First-principles data

Task: estimate the r2SCAN result for an In atom (bonded to 7 O; to 6 O without the defect; 2.40 Å from the defect) at an O vacancy (charge +2; the missing O was bonded to 3 In and 1 Ga; nearest metals In at 2.4 Å, In at 2.4 Å, In at 2.5 Å, Ga at 2.6 Å and Ga at 2.6 Å) in amorphous mixed oxide of indium, gallium and zinc in the atomic proportions 2:3:1 (remark: not checked against measurements; a learned potential made the glass; includes a lasting rearrangement of the glass; without the cell's charged background, about 0.2 eV higher per unit of positive charge; with the core hole its sign may differ).
Answer: ΔEB(In 1s, initial state) with respect to the pristine-film In average 0.32 eV and initial-state indium 1s core-electron binding energy minus that of the same atom without the defect 0.21 eV

Q: What does r2SCAN give for NbAl3 [I4/mmm] (D022 structure, in hydrostatic tension)?
A: The length of the most stretched Nb–Al bond at 10% mean linear strain is 3.171 angstrom, the length of the most stretched Nb–Al bond at 12% mean linear strain is 3.232 angstrom, the length of the most stretched Nb–Al bond at 14% mean linear strain is 3.293 angstrom, the length of the most stretched Nb–Al bond at 16% mean linear strain is 3.354 angstrom, the length of the most stretched Nb–Al bond at 18% mean linear strain is 3.417 angstrom and the length of the most stretched Nb–Al bond at 20% mean linear strain is 3.480 angstrom.

Q: What does r2SCAN give for the Sr_La–Al_La center in A-type La2O3 (charge -1, C1 but nearly Cs symmetry, local vibrational mode: the 2nd highest of 4, mostly of atoms other than the defect's Al) (remark: its lab check passed, but had no case like this)?
A: The harmonic vibrational frequency is 664 cm⁻¹ and the harmonic frequency ω with an O atom 1.80 Å away from the defect's Al labeled as ¹⁸O instead of ¹⁶O is 648 cm⁻¹.

Task: estimate the PBEsol result for the band of the W-O stretch of O bonded to Ga and W (mixed with the Ga-O stretch of O bonded to Ga and W; one mode per cell) at the reacting site before the step O-WF5* + H2O → O-WF4(OH)* + HF (earlier: WF6 binds at O-H and loses F as HF) on amorphous InGaZnO4 surface carrying 6.9 × 10¹⁴ OH/cm² (cell area 1.2 nm²) (remark: one small patch, and a learned potential made the glass).
Answer: average length of the stretching bonds 1.802 angstrom

Q: What does DD-PBE0 on HSE06 geometries give for Mg_i in diamond cubic Si (charge +1, spin 1/2, about Td symmetry, nucleus: Mg with 10 Si at 2.50 to 2.78 Å, part of the defect and with the most spin) (remark: probably depends on the cell's size; sensitive to the k-mesh)?
A: The e²qQ/h for ²⁵Mg is 0.00 MHz and the spin density integrated over the atom's Voronoi cell is 0.094 electrons.

Task: estimate the DD-PBE0 on HSE06 geometries result for Pd on Zn's site in wurtzite ZnO [P63mc] (charge 0, spin 1, about Cs symmetry, nucleus: Zn with 4 O at 1.96 to 1.99 Å, 3.12 Å from the atom with the most spin, mean of 2 alike) (remark: the isotropic part lacks core polarization).
Answer: a_iso(⁶⁷Zn) -1.84 MHz and ⁶⁷Zn dipolar hyperfine coupling T (A∥ = a_iso + 2T) -0.19 MHz

Q: What does harmonic transition-state theory on r2SCAN+rVV10//rev-vdW-DF2 give for the reaction AlCl* → Al* + Cl* on Al/Rh-terminated RhAl(110) precovered with 7.9 P per nm² (1.01 nm² cell) (remark: the same calculation in rev-vdW-DF2 missed its lab check on clean surfaces' barriers; the surface itself rearranges; the layer rearranges into a lower form than its reference; the layer has a lower arrangement that the search missed; the barrier may be too high, as the path starts above the reactants' lowest state; counts from the reactant's rearranged layer; the top may be too high, as its layer is in a higher form than the reactant's; the search may have missed a lower arrangement of the layer)?
A: The log10(kf/s⁻¹) at 200 °C is -12.0, the log10(kf/s⁻¹) at 300 °C is -7.7 and the log10(kf/s⁻¹) at 400 °C is -4.6.

Q: What does TASK on r2SCAN geometries give for InGaZnO4 (R3m) doped with iodine to 7.7×10²⁰ atoms/cm³ (1.56% of the oxygen sites) (Ga and Zn in different layers, q = 0 dopant with periodic images, nearest neighbors 1 Ga and 3 Zn, r2SCAN lattice of the undoped host, no SOC) (remark: not checked against measurements)?
A: The dopant-induced energy shift of the lowest-lying state split from the valence-band edge is -0.243 eV, the lowest-sublevel spectral weight of the split valence band edge Ev is 14 %, the doping shift ΔEv of the second-lowest-energy component of the split VB edge is -0.033 eV and the VBM spectral weight (second split component from the bottom) is 70 %.

Task: estimate the PBEsol (partly with r2SCAN force constants) + T-matrix result for Si_N in c-BN (in the q = -1 charge state) (remark: not checked against measurements; the defect's scattering is probably a little low; a charged defect's resonance can depend on the cell's size).
Answer: f_res,min from the phonon scattering phase shifts, sharp or broad resonance 12 THz

Task: estimate the HSE06 result for an N vacancy with added H near the interface of pseudomorphic Al0.25Ga0.75N on GaN(0001) (1.6 Å into the Al0.25Ga0.75N from interface 2, the N face, (000-1), of GaN against Al0.25Ga0.75N) (remark: one site in one model; a metastable level; the passivant doesn't stay bonded at the defect; this method missed its lab check).
Answer: Fermi level position above the GaN VBM where the stable charge state changes between +2 and +1 2.45 eV

Task: estimate the HSE06 at r2SCAN's lattice result for a vacancy of C next to interstitial H in 3C-SiC [F-43m] (3C polytype, charge +3, nearly C3v symmetry, atom: the defect's H, with 2 Si as neighbours) (remark: the H fills the vacancy).
Answer: largest wavenumber from the one-atom partial Hessian (rest of the lattice frozen) 875 cm⁻¹

Task: estimate the r2SCAN-D4//ωB97X-D3(BJ) result for the gas-phase protolysis SiHCl3 + CH3SH → SiCl3SCH3 + H2 (remark: the same calculation in ωB97M-V missed its lab check on activation energies).
Answer: activation enthalpy at 298 K relative to the separated reactants on the singlet surface 156.1 kJ mol⁻¹

Q: What does HSE06 give for Pd_Al in ordered Ga0.875Al0.125As [F-43m, No. 216] (chemically ordered alloy)?
A: The distance between Pd and its nearest neighbor As in the -2 charge state is 2.42 angstrom and the off-centre displacement of the Pd atom at charge -2 is 0.08 angstrom.

Task: estimate the r2SCAN on HSE06 geometries result for Rh_Hf in monoclinic HfO2 (charge 0, spin 1/2, about C1 symmetry, nucleus: O with 3 Hf at 2.15 to 2.30 Å and 1 Rh at 2.17 Å, 2.17 Å from the atom with the most spin) (remark: in a test radical the isotropic part was over 25% off the all-electron value).
Answer: ¹⁷O hyperfine coupling (Axx + Ayy + Azz)/3 -7.22 MHz and ¹⁷O anisotropic HFCC A_aniso (A∥ = A_iso + 2A_aniso) -2.65 MHz

Q: What does r2SCAN+rVV10 give for a Ge dangling bond (backed by two Si and one Ge) near the interface of SiO2 on relaxed Si0.5Ge0.5(001) (0.9 Å into the Si0.5Ge0.5 from interface 1, total charge 0, reaction: Ge• + NH3 → Ge-NH2 + H) (remark: one path at one site in one model; the bonds that change differ from those named; the released atom ends up bonded, not free; not checked against measurements)?
A: The relative energy of the transition state (zero: separated neutral dangling bond and NH3 gas molecule) is 0.59 eV and the energy of the final state with respect to the neutral dangling bond plus free NH3 is 0.50 eV.

Q: What does optB88-vdW//rev-vdW-DF2 give for the reaction SiH3N(C(CH3)(NCH(CH3)2))(CH(CH3)2)* → SiH2N(C(CH3)(NCH(CH3)2))(CH(CH3)2)* + H* on Cu(111) (remark: not checked against measurements; a lower, chelated state may have been missed)?
A: The energy of reaction with all species adsorbed separately is -0.59 eV.

Task: estimate the DD-r2SCAN result for O_N in sinoite (Si2N2O) (total magnetic moment 0 μB for q = +1 and 1 μB for q = 0) (remark: one charge is never the lowest (negative U); one vibration describes it poorly; from an extrapolated curve; such barriers missed their lab check, and real ones can be far lower).
Answer: height of the crossing point above the initial-state minimum in the configuration coordinate diagram, electron capture at q = +1 0.12 eV, non-radiative electron-capture barrier by Marcus theory, starting from charge state +1 0.03 eV and hole capture barrier from Marcus theory (initial charge state 0) 0.40 eV

Q: What does r2SCAN give for an O atom (bonded to 1 In and 3 Zn at 1.93 to 2.20 Å) in amorphous mixed oxide of indium, gallium and zinc in the atomic proportions 2:1:3 (no defects, quench #7) (remark: such values missed their lab check; a learned potential made the glass)?
A: The C_Q(¹⁷O) is -1.68 MHz and the EFG asymmetry parameter η is 0.62.

Q: What does B3LYP-D4/C-PCM give for the third intermediate in the aqueous cleavage of the Si-N bond of Si(OH)3-NHSiH3 (a cluster model of silicon nitride) by F⁻ (2 further explicit waters, etchant at 1 mol/L, associative path; at this point: adduct)?
A: The Si–N distance to the leaving group is 2.098 angstrom, the new Si–F bond length is 1.729 angstrom and the entering group–reaction centre–leaving group bond angle is 171 degrees.

Task: estimate the harmonic transition-state theory on RPBE//rev-vdW-DF2 result for adsorbed CF3CHCHC(CF3)O → adsorbed CF3CCHC(CF3)O + adsorbed H on θ-CuAl2(101) with Al/Cu termination (remark: the surface itself rearranges).
Answer: log10(kf/s⁻¹) at 200 °C -1.6, log10(kf/s⁻¹) at 300 °C 1.0 and log10(kf/s⁻¹) at 400 °C 2.9

Q: What does ωB97M-V/SMD//B3LYP-D4 give for Si–Ge bond cleavage in SiH(GeH3)(OH)-GeH3 (a cluster model of SiGe) by HF together with H3O⁺ in aqueous solution (1 M pre-complexed etchant, +3 explicit H2O, associative route) (remark: this method missed its lab check)?
A: The ΔEel(separated reactants → reactant complex) is -41.3 kJ mol⁻¹, the electronic energy ΔE of transition state 1 (2 hydrogen transfers and Si–F bond formation) referenced to the free reactants is -14.2 kJ mol⁻¹, the electronic energy of the intermediate (IM, adduct) relative to the separated-reactant asymptote is -52.0 kJ mol⁻¹, the electronic energy of transition state 2, where the silicon–germanium bond breaks and 2 hydrogen transfers occur, relative to infinitely separated reactants is 21.4 kJ mol⁻¹ and the ΔE_elec of the product complex vs. separated reactants is -141.1 kJ mol⁻¹.

Task: estimate the HSE06 result for N-on-O substitutional defect near the amorphous HfO2/amorphous InGa3Zn2O8 heterointerface (1.5 Å deep in the a-InGa3Zn2O8 layer measured from interface 1, bonded to 2 Ga and 1 Hf) (remark: one site in one model; the glass itself may hold the carrier; a nearby site is lower; a lower state of another sort isn't counted; includes a wider rearrangement of the stack; not converged with the cell's size; an unsure charge correction; its depth differs with its charge; this method missed its lab check).
Answer: (+4/+3) charge transition level above the VBM of amorphous InGa3Zn2O8 2.53 eV, (+4/+3) charge transition level below the CBM of amorphous InGa3Zn2O8 0.33 eV, (+4/+3) charge transition level above the VBM of amorphous HfO2 2.02 eV and (+4/+3) charge transition level below the CBM of amorphous HfO2 3.54 eV

Q: What does DD-PBE0 on HSE06 geometries give for Ta_Al in wurtzite AlN (charge 0, spin 1, about C3v symmetry, nucleus: N with 3 Al at 1.86 to 1.89 Å and 1 Ta at 2.04 Å, 2.04 Å from the atom with the most spin, mean of 3 alike)?
A: The ¹⁴N isotropic hyperfine coupling constant is -1.32 MHz, the ¹⁴N dipolar HFCC A_dip (A∥ = A_iso + 2A_dip) is 1.31 MHz, the CQ(¹⁴N) is 0.53 MHz and the spin density integrated over the atom's Voronoi cell is 0.084 electrons.

Task: estimate the r2SCAN + defect scattering theory result for the V_Os–C_i center in OsAl [Pm-3m, No. 221] (remark: not checked against measurements; spin-orbit coupling would change it).
Answer: dilute-limit defect resistivity per at.% 11.4 μΩ cm per at.%

Q: What does r2SCAN give for Ar_i in WC [P-6m2, No. 187] (lowest-energy site, Ar kicks out C and occupies its site, Ar coordinated by 6 W and 9 C, host C displaced off-lattice)?
A: The minimum Ar-W distance is 2.36 angstrom, the minimum Ar-C distance is 2.81 angstrom and the Ar–vacancy distance (vacancy on the nearest ideal C site) is 0.07 angstrom.

Q: What does PBEsol ΔSCF on r2SCAN geometries give for a W atom (bonded to 1 H at 1.81 Å and 8 W at 2.64 to 3.33 Å; bonded to the added H; in the electrode's outer plane that the polarization points away from) at interstitial H (1.5 Å into the orthorhombic Hf0.5Zr0.5O2 from the electrode's outer plane that the polarization points away from) in a stack of orthorhombic Hf0.5Zr0.5O2 sandwiched between W(001) electrodes (remark: atoms' shifts narrowly missed their lab check; one small model of the interface)?
A: The ΔEB(W 4f) relative to the same atom in the defect-free system is 0.01 eV, the initial-state W 4f binding energy shift relative to the same atom in the defect-free structure is 0.01 eV and the final-state component of the W 4f CLS vs. the same atom in the defect-free cell is 0.00 eV.

Q: What does PBEsol on HSE06 geometries give for the In_Ga–Fe_Ga center in beta-Ga2O3 [C2/m, No. 12] (charge +1, spin 2, on the Ga site with 6 O at a mean 2.00 Å and the Ga site with 6 O at a mean 2.00 Å, about C1 symmetry) (remark: the ground state is unsure)?
A: The total net spin on iron atoms is 3.20 electrons, the total net spin on gallium atoms is 0.06 electrons, the total net spin on indium atoms is 0.01 electrons and the total net spin on oxygen atoms is 0.74 electrons.

Q: What does HSE06 on r2SCAN geometries give for an O atom (bonded to 1 Ga and 3 Zn; 3.15 Å from the defect) at an O vacancy (charge 0; the missing O was bonded to 3 Ga; nearest metals Ga at 1.5 Å, Ga at 1.9 Å, Ga at 2.1 Å, Zn at 3.2 Å and Zn at 3.6 Å) in amorphous GaZnO_x (Ga/Zn = 1/1) (remark: such values missed their lab check; a learned potential made the glass; includes a lasting rearrangement of the glass; the sign means little, as η is near 1)?
A: The C_Q(¹⁷O) is -2.04 MHz.

Task: estimate the PBEsol on r2SCAN+rVV10 geometries result for the Ru/o-Hf0.5Zr0.5O2/Ru stack in short circuit ((001)-oriented Pca2_1 film, (0001)-oriented metal) (single-domain ordered-alloy slab with 8 cation planes, hexagonal close-packed ruthenium strained to match it, abrupt contacts, P = 0 for cubic fluorite) (remark: not checked against measurements; the electrode is strained by up to 5.9%).
Answer: electric field across the film thickness (negative when opposing the polarisation) 2.6 MV/cm

Q: What does r2SCAN on HSE06 geometries give for the Y_Al–Mg_Al center in sapphire (Al2O3) (charge 0, spin 1/2, about C1 symmetry, nucleus: Mg with 6 O at 1.90 to 2.30 Å, part of the defect, 2.3 Å from the atom with the most spin) (remark: the isotropic part lacks core polarization)?
A: The ²⁵Mg isotropic hyperfine coupling constant is 2.20 MHz and the axial component b of the ²⁵Mg hyperfine tensor (A∥ = A_iso + 2b) is -0.15 MHz.

Task: estimate the PW6B95-D3(BJ)//ωB97X-D3(BJ) result for the ligand redistribution B(CH2CH3)2(CH3)(g) + Zn(C2H5)2(g) → B(CH2CH3)3(g) + Zn(C2H5)(CH3)(g) (remark: not checked against measurements).
Answer: 298 K enthalpy of the transition structure for elementary step 2 of 2 on the singlet PES relative to infinitely separated reactants 2.5 kJ mol⁻¹

Q: What does rev-vdW-DF2 give for adsorbed Mo(C6H6)(CO)3 on Mo(110) with preadsorbed H at 11.4 atoms/nm² (surface cell area 1.75 nm²)?
A: The Bader charge on the adsorbate (net) is -2.55 e, the work function change upon adsorption, ΔΦ is -0.93 eV and the highest-frequency harmonic mode of the adsorbate is 3118 cm⁻¹.